DFT results

Cu5Ti2I13 in P1 / r²SCAN / net spin moment: 0.00 Bohr magnetons per atom
BaCo12B6 in R-3m, rhombohedral / r²SCAN / net spin moment: 0.54 Bohr magnetons per atom
DyPd2In in Fm-3m / GGA-PBE (remark: 4f moments left out) / net spin moment: 0.00 Bohr magnetons per atom
NaMnSi2O6 in C2/c / r2SCAN+rVV10 (remark: the magnetic order is undecided) / net spin moment: 0.40 Bohr magnetons per atom
Tm4Nb2O11 in C2/m, monoclinic / GGA-PBE (remark: 4f moments left out) / net spin moment: 0.00 Bohr magnetons per atom
SiS2 (silicon disulfide) in I-42d, tetragonal / rev-vdW-DF2 / net spin moment: 0.00 Bohr magnetons per atom
Cs2PdAs2 in Cmcm, orthorhombic / HSEsol / net spin moment: 0.00 Bohr magnetons per atom
Y2ZrO4S in R-3m, rhombohedral / r²SCAN / net spin moment: 0.00 Bohr magnetons per atom
MgZrI4 in P3m1, trigonal / r2SCAN+rVV10 / net spin moment: 0.00 Bohr magnetons per atom
Ba3FeO4 in P63/m, hexagonal / r2SCAN+U / net spin moment: 0.50 Bohr magnetons per atom
Co2Be9Si in P-4m2, tetragonal / r²SCAN / net spin moment: 0.00 Bohr magnetons per atom
Cs2CuInCl6 in I4/mmm, tetragonal / r2SCAN+rVV10 / net spin moment: 0.00 Bohr magnetons per atom
Cs2Au4SbP in I-4m2, tetragonal / HSE / net spin moment: 0.00 Bohr magnetons per atom
SiI2 (silicon diiodide) in P-3m1, trigonal / rev-vdW-DF2 / net spin moment: 0.00 Bohr magnetons per atom
CsLi3Cd2Se4 in I-4m2, tetragonal / r²SCAN / net spin moment: 0.00 Bohr magnetons per atom
TiPtSi in F-43m / r2SCAN+rVV10 / net spin moment: 0.00 Bohr magnetons per atom